wurtzite AlN (space group P63mc), Ag substituting for Al, charge +1, 3 unpaired electrons, no free-carrier scattering, averaged over directions by r²SCAN + T-matrix and Boltzmann transport (remark: this method missed its lab check on dopants that give free carriers; the defect's scattering is probably a little low; leaves out scattering by the defect's spin or reorientation) => κ_lat(300 K) at a defect concentration of 1×10¹⁷ cm⁻³ 342 W m⁻¹ K⁻¹, κ_ph (T = 300 K, n_def = 1 × 10¹⁸ cm⁻³) 324 W m⁻¹ K⁻¹, lattice heat conductivity for 1 × 10¹⁹ defects per cubic centimeter at 300 K 258 W m⁻¹ K⁻¹, κ_latt(300 K) at a defect concentration of 1×10²⁰ cm⁻³ 121 W m⁻¹ K⁻¹, lattice thermal conductivity κ_L (300 K, 1e21 defects/cm³) 34.3 W m⁻¹ K⁻¹
β-SiC, Li substituting for C, charge +1, 2 unpaired electrons, Li relaxed off the site, like an interstitial beside a vacancy, no free-carrier scattering by PBEsol (partly with r²SCAN force constants) + T-matrix and Boltzmann transport (remark: the same calculation in r2SCAN missed its lab check on dopants that give free carriers; the defect's scattering is probably a little low; leaves out scattering by the defect's spin or reorientation; may not be converged in the phonon mesh; rough, as it's largely extrapolated to long waves; from a small supercell, whose images affect the defect strongly; rough, as an atom is too loosely held to be harmonic; sensitive to a small gap between the defect's levels) => lattice thermal conductivity κ_L (300 K, 1e21 defects/cm³) 13.8 W m⁻¹ K⁻¹
wurtzite BeO (space group P63mc), C on Be's site, charge -2, C relaxed off the site, like an interstitial beside a vacancy, no free-carrier scattering, 1e20 defects/cm³, averaged over directions by HSE06 (partly with r²SCAN force constants) + T-matrix and Boltzmann transport (remark: the same calculation in r2SCAN missed its lab check on dopants that give free carriers; the defect's scattering is probably a little low) => lattice thermal conductivity at 300 K with a boundary scattering length of 20 nm 36.9 W m⁻¹ K⁻¹, lattice thermal conductivity at 300 K with a boundary scattering length of 100 nm 66.8 W m⁻¹ K⁻¹, lattice thermal conductivity at 300 K with a boundary scattering length of 1000 nm 97.4 W m⁻¹ K⁻¹
GaInZnO4 (space group R3m), Fe substituting for In, ordered model, charge +2, 3 unpaired electrons, no free-carrier scattering, 1e20 defects/cm³ by r²SCAN + T-matrix and Boltzmann transport (remark: this method missed its lab check on dopants that give free carriers; the defect's scattering is probably a little low; leaves out scattering by the defect's spin or reorientation; the change in the bonds probably reaches beyond the atoms calculated; the real, disordered material conducts heat much less well) => κ_L ∥ c at 300 K 14.7 W m⁻¹ K⁻¹
β-Si3N4 (space group P63/m), H on N's site, 2c (on the threefold axis) N site, charge -2, H relaxed off the site, like an interstitial beside a vacancy, no free-carrier scattering, 1e20 defects/cm³, averaged over directions by HSE06 (partly with r²SCAN force constants) + T-matrix and Boltzmann transport (remark: the same calculation in r2SCAN missed its lab check on dopants that give free carriers; the defect's scattering is probably a little low; this method makes the pure crystal's conductivity far too high; rough, as an atom is too loosely held to be harmonic) => lattice thermal conductivity at 300 K with a boundary scattering length of 20 nm 17.3 W m⁻¹ K⁻¹, lattice thermal conductivity at 300 K with a boundary scattering length of 100 nm 33.7 W m⁻¹ K⁻¹, lattice thermal conductivity at 300 K with a boundary scattering length of 1000 nm 60.7 W m⁻¹ K⁻¹
corundum-type Ga2O3, Zn substituting for Ga, charge +1, 2 unpaired electrons, no free-carrier scattering, 1e20 defects/cm³, averaged over directions by r²SCAN + T-matrix and Boltzmann transport (remark: this method missed its lab check on dopants that give free carriers; leaves out scattering by the defect's spin or reorientation; the change in the bonds probably reaches beyond the atoms calculated; sensitive to a small gap between the defect's levels) => lattice thermal conductivity at 300 K with defect scattering from the mass difference only 16.3 W m⁻¹ K⁻¹
ZnTe (space group F-43m), C on Zn's site, neutral, 1e20 defects/cm³ by r²SCAN + T-matrix and Boltzmann transport (remark: this method missed its lab check) => lattice thermal conductivity at 300 K with defect scattering from the mass difference only 16.6 W m⁻¹ K⁻¹, LTC at 300 K with the defect modelled solely by changes in interatomic force constants 10.7 W m⁻¹ K⁻¹
bixbyite In2O3, Mn substituting for In, C2-symmetric In site, charge +2, 2 unpaired electrons, no free-carrier scattering, 1e20 defects/cm³ by r²SCAN + T-matrix and Boltzmann transport (remark: this method missed its lab check on dopants that give free carriers; the defect's scattering is probably a little low; leaves out scattering by the defect's spin or reorientation; sensitive to a small gap between the defect's levels) => LTC at 300 K with the defect modelled solely by changes in interatomic force constants 11.8 W m⁻¹ K⁻¹
diamond cubic Si (space group Fd-3m), interstitial Ta, charge +2, 3 unpaired electrons, no free-carrier scattering, 1e20 defects/cm³ by PBEsol (partly with r²SCAN force constants) + T-matrix and Boltzmann transport (remark: the same calculation in r2SCAN missed its lab check on dopants that give free carriers; leaves out scattering by the defect's spin or reorientation) => lattice thermal conductivity κ_L at 300 K with the defect modeled as a massless force-constant perturbation 92.1 W m⁻¹ K⁻¹
zinc-blende BP (space group F-43m), interstitial Ni, charge +1, 1 unpaired electron, no free-carrier scattering by r²SCAN + T-matrix and Boltzmann transport (remark: this method missed its lab check on dopants that give free carriers; leaves out scattering by the defect's spin or reorientation; sensitive to a small gap between the defect's levels) => κ_lat(300 K) at a defect concentration of 1×10¹⁷ cm⁻³ 468 W m⁻¹ K⁻¹, κ_ph (T = 300 K, n_def = 1 × 10¹⁸ cm⁻³) 437 W m⁻¹ K⁻¹, lattice heat conductivity for 1 × 10¹⁹ defects per cubic centimeter at 300 K 329 W m⁻¹ K⁻¹, κ_latt(300 K) at a defect concentration of 1×10²⁰ cm⁻³ 162 W m⁻¹ K⁻¹, lattice thermal conductivity κ_L (300 K, 1e21 defects/cm³) 49.0 W m⁻¹ K⁻¹
rocksalt MgO, Bi substituting for Mg, charge +3, no free-carrier scattering by HSE06 (partly with r²SCAN force constants) + T-matrix and Boltzmann transport (remark: the same calculation in r2SCAN missed its lab check on dopants that give free carriers; the defect's scattering is probably a little low) => κ_lat(300 K) at a defect concentration of 1×10¹⁷ cm⁻³ 54.8 W m⁻¹ K⁻¹, κ_ph (T = 300 K, n_def = 1 × 10¹⁸ cm⁻³) 54.3 W m⁻¹ K⁻¹, lattice heat conductivity for 1 × 10¹⁹ defects per cubic centimeter at 300 K 50.1 W m⁻¹ K⁻¹, κ_latt(300 K) at a defect concentration of 1×10²⁰ cm⁻³ 32.6 W m⁻¹ K⁻¹, lattice thermal conductivity κ_L (300 K, 1e21 defects/cm³) 10.9 W m⁻¹ K⁻¹
B3 AlP, F at an interstitial site, charge -1, no free-carrier scattering, 1e20 defects/cm³ by HSE06 (partly with r²SCAN force constants) + T-matrix and Boltzmann transport (remark: the same calculation in r2SCAN missed its lab check on dopants that give free carriers; the defect's scattering is probably a little low; rough, as an atom is too loosely held to be harmonic) => lattice thermal conductivity at 300 K with a boundary scattering length of 20 nm 10.4 W m⁻¹ K⁻¹, lattice thermal conductivity at 300 K with a boundary scattering length of 100 nm 19.6 W m⁻¹ K⁻¹, lattice thermal conductivity at 300 K with a boundary scattering length of 1000 nm 30.1 W m⁻¹ K⁻¹